{"formula": "TlCuHfS3", "sg": "Cmcm", "case": "at 300 K", "xc": "r²SCAN", "cubic forces at classical thermal displacements percent of harmonic": 21, "four phonon percent of heat carrying phonons scattering": 22, "tunnelling percent of conductivity": 12}
{"formula": "MgCdSn2P4", "sg": "I-4", "case": "at 600 K", "xc": "r2SCAN+rVV10", "cubic forces at classical thermal displacements percent of harmonic": 25, "four phonon percent of heat carrying phonons scattering": 25, "tunnelling percent of conductivity": 2}
{"formula": "MgZn2O3", "sg": "Imm2", "case": "at 600 K", "xc": "r²SCAN", "cubic forces at classical thermal displacements percent of harmonic": 30, "four phonon percent of heat carrying phonons scattering": 15, "tunnelling percent of conductivity": 2}
{"formula": "CdBe2Se3", "sg": "Fdd2", "case": "temp. 300 K", "xc": "r²SCAN", "cubic forces at classical thermal displacements percent of harmonic": 18, "four phonon percent of heat carrying phonons scattering": 8, "tunnelling percent of conductivity": 4}
{"formula": "HfZr2Ni4Bi2Sb2", "sg": "I-42m", "case": "temp. 300 K", "xc": "r²SCAN", "cubic forces at classical thermal displacements percent of harmonic": 14, "four phonon percent of heat carrying phonons scattering": 3, "tunnelling percent of conductivity": 2}
{"formula": "calcite-type MgCO3", "case": "temp. 300 K", "xc": "r²SCAN", "cubic forces at classical thermal displacements percent of harmonic": 12, "four phonon percent of heat carrying phonons scattering": 12, "tunnelling percent of conductivity": 2}
{"formula": "BeSnN2", "sg": "Pna21", "case": "at 600 K", "xc": "r²SCAN", "cubic forces at classical thermal displacements percent of harmonic": 19, "four phonon percent of heat carrying phonons scattering": 4, "tunnelling percent of conductivity": 5}
{"formula": "Ba2Yb(BO3)2Cl", "sg": "P21/m", "case": "temp. 300 K", "xc": "r²SCAN", "cubic forces at classical thermal displacements percent of harmonic": 14, "four phonon percent of heat carrying phonons scattering": 11, "tunnelling percent of conductivity": 18}
{"formula": "K2MoO2S2", "sg": "C2/c", "case": "temp. 300 K", "xc": "r2SCAN+rVV10", "cubic forces at classical thermal displacements percent of harmonic": 16, "four phonon percent of heat carrying phonons scattering": 16, "tunnelling percent of conductivity": 15}
{"formula": "Ca2LaTaN4", "sg": "Pmn21", "case": "temp. 600 K", "xc": "r²SCAN", "cubic forces at classical thermal displacements percent of harmonic": 21, "four phonon percent of heat carrying phonons scattering": 7, "tunnelling percent of conductivity": 7}
{"formula": "Li3BS3", "sg": "Pnma", "case": "at 300 K", "xc": "r²SCAN", "cubic forces at classical thermal displacements percent of harmonic": 20, "four phonon percent of heat carrying phonons scattering": 12, "tunnelling percent of conductivity": 8}
{"formula": "SrAl2P2", "sg": "P63/mmc", "case": "temp. 300 K", "xc": "r²SCAN", "cubic forces at classical thermal displacements percent of harmonic": 17, "four phonon percent of heat carrying phonons scattering": 5, "tunnelling percent of conductivity": 1}
{"formula": "Sr2ZnCoO2Se2", "sg": "P3m1", "case": "temp. 300 K", "xc": "r²SCAN", "cubic forces at classical thermal displacements percent of harmonic": 21, "four phonon percent of heat carrying phonons scattering": 10, "tunnelling percent of conductivity": 1}
{"formula": "Li5TaO5", "sg": "C2/m", "case": "temp. 300 K", "xc": "r²SCAN", "cubic forces at classical thermal displacements percent of harmonic": 17, "four phonon percent of heat carrying phonons scattering": 14, "tunnelling percent of conductivity": 13}
{"formula": "Th2N2Te", "sg": "I4/mmm", "case": "temp. 600 K", "xc": "r²SCAN", "cubic forces at classical thermal displacements percent of harmonic": 17, "four phonon percent of heat carrying phonons scattering": 21, "tunnelling percent of conductivity": 3}
{"formula": "VO2", "sg": "C2/m", "case": "temp. 600 K", "xc": "r2SCAN+U", "cubic forces at classical thermal displacements percent of harmonic": 21, "four phonon percent of heat carrying phonons scattering": 8, "tunnelling percent of conductivity": 6}